Q: What does r2SCAN+rVV10 give for the band of the bend of GeH bonded to three Si (2 modes per cell) at the reacting site after the step GeH4(g) → GeH3* + H* (at neighbouring atoms of two dimers in one row (bare Ge and bare Ge)) on clean Si(001)-2×1 (2.4 nm² cell) (remark: the product may have lower forms)?
A: The harmonic wavenumber (intensity-weighted mean) is 573 cm-1 and the harmonic wavenumber with D in place of H is 408 cm-1.

Q: What does PBEsol give for the band of the Si-O stretch of O bonded to Hf and Si (mixed with the Hf-O stretch of O bonded to Hf and Si; one mode per cell) at the reacting site before the step O-HfCl3* + N2H4 → O-HfCl2(NHNH2)* + HCl (earlier: HfCl4 binds at O-H and loses Cl as HCl) on α-cristobalite SiO2(101) with 4.9 single silanols per nm² (1.6 nm² cell) (remark: such values missed their lab check in r2SCAN+rVV10)?
A: The harmonic wavenumber is 1009 cm-1.

Q: What does r2SCAN+rVV10 give for a gain peak (mostly the scissor of NH2 bonded to Si) in the infrared difference spectrum (after less before, reacting groups only, field normal to the surface, 20 cm-1 line width) of the step N-H* + MoCl5 → N-MoCl4* + HCl on (0001) surface of β-Si3N4 bearing 6.0 NH2 and 6.0 NH per square nanometer (cell area 1.5 nm²) (remark: such values missed their lab check in r2SCAN+rVV10; the product may have lower forms)?
A: The harmonic wavenumber is 1557 cm-1.

Q: What does PBEsol give for the band of the umbrella of CH3 bonded to Si (3 modes per cell) at the reacting site after the step Ge-H* + SiMe3(NMe2) → Ge-SiMe3* + HNMe2 on Ge(100)-(2×1), with one H on each dimer atom (1.3 nm² cell) (remark: the product may have lower forms)?
A: The harmonic wavenumber (intensity-weighted mean) is 1201 cm-1.